Computed values

Task: estimate the transition-state theory on PBEsol with r2SCAN+rVV10's prefactor result for a single Co adatom on Cu(100) under 3% of biaxial tension (remark: not checked against measurements).
Answer: rate constant k_hop(25 °C) per path, easiest direction 0.038 s⁻¹, rate constant k_hop(100 °C) per path, easiest direction 25 s⁻¹, rate constant k_hop(250 °C) per path, easiest direction 41000 s⁻¹ and rate constant k_hop(400 °C) per path, easiest direction 2.4e+06 s⁻¹

Task: estimate the transition-state theory on PBEsol with r2SCAN+rVV10's prefactor result for an individual S atom on the (0001) surface of Ru (remark: the same calculation in r2SCAN+rVV10 missed its lab check on barriers).
Answer: rate constant k_hop(25 °C) per path, easiest direction 18000 s⁻¹, rate constant k_hop(100 °C) per path, easiest direction 930000 s⁻¹, rate constant k_hop(250 °C) per path, easiest direction 8.4e+07 s⁻¹ and rate constant k_hop(400 °C) per path, easiest direction 1e+09 s⁻¹

Task: estimate the transition-state theory on RPBE with r2SCAN+rVV10's prefactor result for an adsorbed Ir monomer on compressively strained W(110) (3%, biaxial) (remark: not checked against measurements).
Answer: rate constant k_hop(25 °C) per path, easiest direction 0.0014 s⁻¹, rate constant k_hop(100 °C) per path, easiest direction 1.4 s⁻¹, rate constant k_hop(250 °C) per path, easiest direction 3900 s⁻¹ and rate constant k_hop(400 °C) per path, easiest direction 310000 s⁻¹

Q: What does transition-state theory on r2SCAN+rVV10 give for an adsorbed Ru monomer on N-modified Co(0001) (¼ ML N) (remark: not checked against measurements; the added element's arrangement is assumed; the prefactor is assumed, and may be tenfold off)?
A: The rate constant k_hop(25 °C) per path, easiest direction is 6.9e-05 s⁻¹, the rate constant k_hop(100 °C) per path, easiest direction is 0.22 s⁻¹, the rate constant k_hop(250 °C) per path, easiest direction is 2400 s⁻¹ and the rate constant k_hop(400 °C) per path, easiest direction is 430000 s⁻¹.